AlGaAsSb (P3m1), pressure: 1.5 GPa; CHGNet 0.3.0 (machine-learned potential); lowest optical phonon frequency at Γ (imaginary shown as negative): 28.88 cm⁻¹
Cd3S2Se (P3m1), biaxially strained by -3% in the (0001) plane, cell otherwise fixed; PET-MAD-S 1.6+D3(BJ) (machine-learned potential); lowest optical phonon frequency at Γ (imaginary shown as negative): 21.74 cm⁻¹
Pb6S5Se (P-3m1); LDA; lowest optical phonon frequency at Γ (imaginary shown as negative): 30.28 cm⁻¹
Ni2Co3Fe5 (P4/mmm); PET-OMat-S (machine-learned potential); lowest optical phonon frequency at Γ (imaginary shown as negative): 77.18 cm⁻¹
WMo3S5Se3 (Pm), +3% uniaxial strain along [010]; PBE+D3(BJ); lowest optical phonon frequency at Γ (imaginary shown as negative): 29.52 cm⁻¹; average electronic part of the relative permittivity: 13.21; zero-frequency electronic refractive index (directional average): 3.634
Co2Pd (P-3m1), -2% biaxial strain in the (0001) plane; MACE-MPA-0 (machine-learned potential); lowest optical phonon frequency at Γ (imaginary shown as negative): 101.5 cm⁻¹
SnSi3Ge4 (Amm2); LDA; lowest optical phonon frequency at Γ (imaginary shown as negative): 49.43 cm⁻¹
SnCoNa2O4 (C2/m); PET-OMat-S (machine-learned potential); lowest optical phonon frequency at Γ (imaginary shown as negative): 147.0 cm⁻¹
Ta2ZrN3 (I4/mmm); MACE-MPA-0 (machine-learned potential); lowest optical phonon frequency at Γ (imaginary shown as negative): 85.13 cm⁻¹
Ga3Pt2 (P-3m1); PBE; lowest optical phonon frequency at Γ (imaginary shown as negative): 78.06 cm⁻¹
wurtzite AlAs (P63mc); r2SCAN+D3(BJ)-ATM; lowest optical phonon frequency at Γ (imaginary shown as negative): 75.58 cm⁻¹
Mn3Ga (Pm-3n); PBE (remark: not the ground state); lowest optical phonon frequency at Γ (imaginary shown as negative): 119.7 cm⁻¹
YAl3B2N6 (P3m1); PET-MAD-S 1.6 (machine-learned potential); lowest optical phonon frequency at Γ (imaginary shown as negative): -90.38 cm⁻¹
Zr2SrBaO6 (Amm2); PBEsol; lowest optical phonon frequency at Γ (imaginary shown as negative): -34.09 cm⁻¹
AgAsO2 (C2), +0.5% uniaxial strain along [001]; PBEsol; lowest optical phonon frequency at Γ (imaginary shown as negative): 50.67 cm⁻¹; average electronic part of the relative permittivity: 4.631; zero-frequency electronic refractive index (directional average): 2.152
Al3ScN4 (Pm-3m), +1% strain applied along the [110] axis; PBEsol; lowest optical phonon frequency at Γ (imaginary shown as negative): 245.2 cm⁻¹; average electronic part of the relative permittivity: 6.666